crystal, space group, system, functional, result
trigonal Hf3Zr2TiN6, P-3m1, "P on the N site (site 3 of 3), substitution level 1/24", DFT-r2SCAN, lattice parameter along the a axis 3.212 Å; cell length c 15.71 Å; mean distance between the dopant and its 6 nearest neighbours 2.411 Å; ΔV_atom/V_atom 2.280 %
orthorhombic Ag2GeSiTe4, Fmm2, "Ga on the Ge site, substitution level 1/4", DFT-r2SCAN, lattice parameter along the a axis 8.327 Å; unit-cell parameter b 9.768 Å; cell length c 12.08 Å; mean distance between the dopant and its 4 nearest neighbours 2.794 Å; ΔV_atom/V_atom -0.223 %